GFN1-xTB (tight binding) gives Al₂AsIn₂P₃ (Cmm2, no. 35) a highest zone-centre vibration of the computed cell of 389.5 cm⁻¹.
r2SCAN predicts that Se₂SnTe₂Zn₂ (P2, no. 3) (remark: without LO-TO splitting) has a highest zone-center phonon of 215 cm-1.
AM05 gives CaCdSe₂ (R-3m, no. 166) (remark: without LO-TO splitting) a highest zone-center phonon of 206 cm-1.
HSE06 gives CdFrI₃ (Pm-3m, no. 221) a calculated band gap of 0.57 eV.
r2SCAN+rVV10 predicts that BaMnRhP2 (I-4m2) has a formation energy of -0.95 eV/atom.
HSE06 predicts that Y2Si2O7 (Fd-3m) has a lowest optical phonon at the zone centre (negative if imaginary) of 72.24 cm⁻¹.
TM predicts that SSeTi (R-3m, no. 166) has a density of states within about 0.2 eV of the Fermi level of 0.214 states/eV per atom.
PBEsol gives AuBi₂K₅ (R-3m, no. 166) an electron effective mass of 0.14 m_e.
MACE-MPA-0 (machine-learned potential) gives MgPdPtSi (Pmmm, no. 47) a bulk modulus of 148 GPa.
AM05 gives NbNi₂Zn₃ (P4/mmm, no. 123) a volume of 12.8 Å³/atom.
rev-vdW-DF2 predicts that Br₂MoO₂ (Cc, no. 9) has a calculated band gap of 1.30 eV.
r2SCAN gives Ba₃Hf₄O₁₂Sr (Amm2, no. 38) (biaxial ε∥ = +1.2%, (001) plane) a lowest optical phonon at the zone centre (negative if imaginary) of -42.26 cm⁻¹, a mean electronic relative permittivity of 4.264 and a long-wavelength refractive index (mean over directions) of 2.065.
AM05 gives Al₄IrNi₂Ru (Pmm2, no. 25) a formation energy of -0.75 eV/atom.
r2SCAN gives Al₃AsInSb₃ (P3m1, no. 156) (remark: without LO-TO splitting) a highest zone-center phonon of 350 cm-1.
WC predicts that ordered Cd₀.₅Zn₀.₅O (P6₃/mmc, no. 194) has a calculated smallest direct gap of 0.386 eV.
HSE06 predicts that PbMg3Zn2Se6 (Cm) has a volume of 25.0 Å³/atom.
HSE06 predicts that Li₂Rb₂SSe (P4mm, no. 99) has a volume of 25.2 Å³/atom.
MACE-MPA-0 (machine-learned potential) gives As₄CdGa₂Ge (I-42m, no. 121) a lowest optical phonon at the zone centre (negative if imaginary) of 51.00 cm⁻¹.
r2SCAN gives CaGaO₅Ta (C2/c, no. 15) a mean distance from Ga to its 4 nearest neighbours of 1.829 Å.
HSE06 gives Ag₂Ca₂F₂SeTe (P4mm, no. 99) a calculated band gap of 1.68 eV.
rVV10 predicts that LuHBrI (P63mc) (remark: without LO-TO splitting) has a highest zone-center phonon of 995 cm-1.
PET-OMAD-S (machine-learned potential) predicts that CaZnGa2Al (I-4m2) (+3% biaxial strain in the (001) plane) (remark: without LO-TO splitting) has a highest zone-center phonon of 262 cm-1.
PBEsol gives ordered In₀.₅Ga₀.₅As (Cm, no. 8) (biaxial ε∥ = +1.5%, (001) plane) a volume of 25.8 Å³/atom.
LDA predicts that ordered MgBr₀.₅I₁.₅ (Pm, no. 6) (-3% [010] uniaxial strain) has a lowest optical phonon at the zone centre (negative if imaginary) of 63.40 cm⁻¹.